Calculated properties

| crystal | case | functional | remark | ¹⁷O quadrupolar coupling constant C_Q [MHz] |
|---|---|---|---|---|
| In-Zn-O in the amorphous phase (In:Zn at. ratio 1:5) | O atom (bonded to 1 In and 3 Zn; 3.96 Å from the defect) at interstitial H (charge +1; as a hydroxyl; nearest metals Zn at 2.3 Å, Zn at 2.4 Å, In at 2.5 Å, In at 2.7 Å and Zn at 2.9 Å) | LAK on r2SCAN geometries | such values missed their lab check; a learned potential made the glass | 2.23 |
| amorphous Ga-Zn oxide (Ga:Zn = 5:1) | O atom (bonded to 3 Ga; 3.09 Å from the defect) at an O vacancy holding one H (charge +1; as H on metal; the missing O was bonded to 3 Ga; nearest metals Ga at 1.7 Å, Ga at 1.8 Å, Ga at 2.6 Å, Ga at 3.3 Å and Ga at 3.4 Å) | HSE06 on r2SCAN geometries | such values missed their lab check; a learned potential made the glass; includes a lasting rearrangement of the glass | 6.03 |
| In-Zn-O in the amorphous phase (In:Zn at. ratio 5:1) | O atom (bonded to 4 In; 3.23 Å from the defect) at an O vacancy holding one H (charge -1; as H on metal; the missing O was bonded to 3 In; nearest metals In at 1.9 Å, In at 2.0 Å, In at 3.4 Å, In at 3.5 Å and Zn at 3.5 Å) | HSE06 on r2SCAN geometries | such values missed their lab check; a learned potential made the glass; it may ionize in a larger cell; metals trap two of the electrons, and in HSE06 such forms are almost never as stable as charge +1 | 2.83 |
| amorphous 1:4:1 indium-gallium-zinc oxide | O atom (bonded to 1 In and 2 Ga; 2.90 Å from the defect) at interstitial H (charge +1; as a hydroxyl; nearest metals Zn at 2.4 Å, Ga at 2.6 Å, In at 2.7 Å, Ga at 2.9 Å and Ga at 3.3 Å) | HSE06 on r2SCAN geometries | such values missed their lab check; a learned potential made the glass | 5.60 |